Computed values

* Ge3C (P3m1), -2.4% biaxial strain in the (10-10) plane, other dimensions held: r²SCAN (remark: doubtful) direction-averaged resistivity scaling figure of merit (ρ0λ) 47.10 10⁻¹⁶ Ω m²
* HfZrCu (I4mm): PBEsol direction-averaged resistivity scaling figure of merit (ρ0λ) 15.87 10⁻¹⁶ Ω m², ρ0λ within the basal plane 14.16 10⁻¹⁶ Ω m², ρ0λ along c 20.92 10⁻¹⁶ Ω m², Poisson's ratio νH in the Hill approximation 0.307, aggregate compressional wave velocity VP 4.448 km/s, aggregate shear-wave velocity VS 2.348 km/s
* ScPt2In (P4/mmm): r²SCAN direction-averaged resistivity scaling figure of merit (ρ0λ) 13.13 10⁻¹⁶ Ω m², ρ0λ within the basal plane 9.133 10⁻¹⁶ Ω m², ρ0λ along c 105.8 10⁻¹⁶ Ω m², Poisson's ratio νH in the Hill approximation 0.355
* Mg2GaSn (I4/mmm): PBEsol direction-averaged resistivity scaling figure of merit (ρ0λ) 7.485 10⁻¹⁶ Ω m², ρ0λ within the basal plane 6.898 10⁻¹⁶ Ω m², ρ0λ along c 9.023 10⁻¹⁶ Ω m², Poisson's ratio νH in the Hill approximation 0.367, aggregate compressional wave velocity VP 3.802 km/s, aggregate shear-wave velocity VS 1.742 km/s